Q: What does r2SCAN on HSE06 geometries give for a pair made of gallium substituting for zirconium and a vacant oxygen site in m-ZrO2 (charge -2, spin 1/2, on the O site with 3 Zr at a mean 2.09 Å, about C1 symmetry, nucleus: Zr with 7 O at 2.05 to 2.28 Å, 3.38 Å from the atom with the most spin) (remark: not checked against measurements)?
A: The quadrupolar coupling constant of ⁹¹Zr is -23.9 MHz.

Task: estimate the DD-PBE0 on HSE06 geometries result for Ga on Hf's site next to Ti on Hf's site in HfZrO4 (Pc) (polar orthorhombic phase, Hf and Zr in alternate (001) planes, charge 0, spin 1/2, about C1 symmetry, nucleus: Zr with 7 O at 2.03 to 2.25 Å, 2.18 Å from the atom with the most spin) (remark: not checked against measurements; a lower, rearranged state exists).
Answer: quadrupolar coupling constant of ⁹¹Zr -24.5 MHz